Q: What does HSE give for GeLa3NiS7 in P1?
A: The calculated band gap is 2.24 eV.

Q: What does r²SCAN give for 155Gd Mössbauer spectroscopy of GdMnO6Sb in P312?
A: The Gd isomer shift relative to the SmPd3 source is 0.54 mm/s, the Gd Mössbauer quadrupole coupling constant e²qQ is -4.05 mm/s, the V_zz at the Gd nucleus is -9.21 ×10²¹ V/m² and the EFG asymmetry parameter η at the Gd site is 0.01.

Q: What does r2SCAN+U give for FeMnO6Sr2 in Fm-3m?
A: The Sr 4d partial density of states at the Fermi level per eV per Sr atom is 0.019, the Mn 3d partial density of states at the Fermi level per eV per Mn atom is 0.080, the Fe 3d partial density of states at the Fermi level per eV per Fe atom is 0.18 and the O 2p partial density of states at the Fermi level per eV per O atom is 0.46.

Task: estimate the r2SCAN shifted to the HSE06 gap with spin–orbit coupling result for α-Bi2O7Sn2 in Cc.
Answer: photon energy hν at the 1 per micron onset of direct absorption 3.62 eV, calculated absorption edge offset above E_g 0.27 eV, photon energy hν at the 10 per micron onset of direct absorption 3.88 eV, absorption coefficient at 589 nm from direct transitions 0.00 per μm and theoretical maximum power conversion efficiency of a 0.5 μm thick solar cell from direct absorption 1.0 %